When an unsupported 2-cation-layer Hf0.5Zr0.5O2 (110) slab cleaved from the tetragonal P42/nmc phase (indexed with a = 3.6 Å, b = 3.6 Å, c = 5.2 Å, Hf and Zr on alternating planes, each surface with 2 × (2 F in place of one O) per 26 Å²) is calculated with one-shot HSE06 on r2SCAN+rVV10 orbitals and geometries (remark: not checked against measurements; the film left that phase as it relaxed, and what it became depends on the search; the k-mesh can miss a band edge), the ionization energy averaged over both surfaces is 8.59 eV, the electron affinity χ (two-surface average) is 2.62 eV and the calculated bandgap energy (counting any surface states) is 5.97 eV.
We ran PBE0-D3(BJ)//ωB97X-D3(BJ) on the gas-phase dissociation SnH2(OMe)2 → SnH2(OMe) + OCH3 (remark: not checked against measurements) and found that its BDE at 0 K is 3.12 eV.